DFT results

Q: What does r2SCAN give for orthorhombic Lu7 Pd2 Te2 (Imm2, No. 44)?
A: The Wulff-shape surface energy Σγ_hkl A_hkl/ΣA_hkl is 0.96 J/m2, the dominant facet family's share of the equilibrium crystal shape (ECS) area is 39 %, the flatness of the minimum-surface-energy crystal shape is 1.05, the elongation of the crystal's equilibrium form is 1.31, the ECS sphericity is 0.93 and the energy of formation of a 5 nm nanocrystal is -0.684 eV/atom.